Simulation summary

Q: What does DD-r²SCAN give for a vanadium substitutional on Ti in anatase TiO2 (μ_tot(q = +2) = 1 μB, μ_tot(q = +1) = 0 μB) (remark: the same atoms are lower as another defect)?
A: The mass-weighted lattice relaxation ΔQ between the +2 and +1 charge states is 2.45 amu^½ Å and the largest atom displacement on changing charge state, +2/+1 is 0.20 angstrom.

Task: estimate the PBEsol ΔSCF on r²SCAN+rVV10 geometries result for a surface Cu atom (bonded to 3 Cu, and to C of the adsorbate; 1.9 Å above the adsorbate-free surface's top heavy atom) beside the adsorbed product of the step AlMe* → Al* + Me* (earlier: AlMe3 monomer dissociates at its bond to Me, then the fragment gives Me to the face) on bare Cu(111) surface (adsorbed at an areal density of 1.14/nm²) (remark: its lab check passed, but had no case like this; the product may have lower forms).
Answer: Cu 2p3/2 core-level binding energy relative to EF (calibrated against one experimental peak) 932.12 eV and EB(Cu 2p3/2) − EB(substrate Cu 2p3/2) -0.69 eV

Task: estimate the r²SCAN+rVV10//rev-vdW-DF2 result for the decomposition of NH3* to NH2* + H* on the (321) surface of molybdenum precovered with ethylbenzene at 1.2 molecules per square nanometer (1.67 nm² cell, PhEt: ethylbenzene) (remark: the same calculation in rev-vdW-DF2 missed its lab check on clean surfaces' barriers).
Answer: reaction barrier measured from the adsorbed reactant 0.53 eV and Ea,rev (from separately adsorbed products) 2.17 eV

Q: What does transition-state theory on rev-vdW-DF2//r²SCAN+rVV10 give for the reaction TiCl4 → TiCl3* + Cl* (dissociative adsorption) on pristine Al(111) surface (1.10 nm² supercell) (remark: r2SCAN+rVV10 missed its lab check on barriers; a structure isn't fully relaxed)?
A: The log10 of the rate constant in s⁻¹ from the adsorbed state at 100 °C is 10.4, the log10 of the rate constant in s⁻¹ from the adsorbed state at 200 °C is 10.9, the log10 of the rate constant in s⁻¹ from the adsorbed state at 300 °C is 11.2 and the log10 of the rate constant in s⁻¹ from the adsorbed state at 400 °C is 11.5.

Q: What does RPBE on r²SCAN geometries give for substitutional zinc on an zirconium site in a-ZrB2 (mean across local environments, one per site) (remark: not checked against measurements; a learned potential made the glass; only 2 sites gave a value; sites were chosen for an easy hop of the host's atom)?
A: The energy barrier for hopping into an adjacent Zr vacancy is 0.49 eV.

Q: What does LAK on r²SCAN geometries give for a Ga atom (bonded to 4 O at 1.78 to 1.88 Å) in amorphous In-Ga-Zn-O (In:Ga:Zn = 3:1:1) (undefected host, quenched structure no. 6) (remark: such values missed their lab check; a learned potential made the glass)?
A: The ⁷¹Ga QCC (C_Q) is 12.7 MHz.

Task: estimate the B3LYP-D4/C-PCM result for the first transition state in the aqueous cleavage of the Si-O bond of Si(OH)2F-OH by H3PO4 with H3O⁺ (3 further explicit waters, etchant at 1 mol/L, its parts already together, associative path; at this point: Si-O forms).
Answer: d(Si–O) for the bond to the leaving group 1.645 angstrom, imag. freq. (abs. value) 145 cm-1, length of the forming Si–O bond 2.254 angstrom and attack angle relative to the bond to the leaving group 81 deg

Task: estimate the r²SCAN result for a Ga atom (bonded to 4 O; 2.59 Å from the defect) at interstitial H (charge -1; as H on metal; nearest metals Ga at 1.6 Å, Ga at 2.2 Å, Ga at 2.6 Å, In at 2.8 Å and Ga at 3.1 Å) in a-In-Ga-O (cation ratio In:Ga = 1:2) (remark: such values missed their lab check; a learned potential made the glass; usually not the lowest form at this charge).
Answer: ⁷¹Ga QCC (C_Q) 20.0 MHz and asymmetry parameter η of the electric field gradient tensor 0.49